DFT results

formula, space group, system, theory, remark, average in-plane stress (tensile positive) [GPa]
Y-Cu-Sn compound YCu₂Sn₂, #129, +2% equibiaxial strain in (001), HSE06, -, 2.236
Mg₄Ba₄AsP₃O₂, #38, -3% equibiaxial strain in (010), r²SCAN, -, -4.526
high-pressure clinoenstatite (magnesium metasilicate), -, +1% equibiaxial strain in (100), rigid-ion Morse (force field), -, 1.854
RbYbSe₂ (rubidium ytterbium selenide), #166, +1% equibiaxial strain in (0001), r²SCAN, doubtful: two programs disagree under PBEsol, 0.856
ZnAc₂O₄ (zinc actinium oxide), #139, -1% equibiaxial strain in (001), MACE-MPA-0+D3(BJ) (machine-learned potential), -, -2.634
Sc2ZnSb4, P-4m2, +0.8% biaxial strain in the (001) plane, PBEsol, -, 0.795
Pb5MgSe3Te3, P3m1, "-4.5% biaxial strain in the (11-20) plane, other dimensions held", PBEsol, -, -6.694
ordered TiI₂.₅Br₀.₅, #38, "(001) in-plane biaxial strain of +3%, no out-of-plane cell relaxation", r2SCAN+D3(BJ), -, 1.207
ordered HfS₀.₅Se₁.₅, #156, "(0001) in-plane biaxial strain of -3%, no out-of-plane cell relaxation", r2SCAN+D3(BJ), -, -5.498
Cr3Ge, Fm-3m, +1% biaxial strain in the (111) plane, r²SCAN, -, 2.309
SrCu₂O₂ (strontium copper oxide), #141, "(100) in-plane biaxial strain of +3%, no out-of-plane cell relaxation", PBEsol, doubtful, 5.902
In₆N₄PAs, #156, +2% equibiaxial strain in (0001), r²SCAN, -, 3.138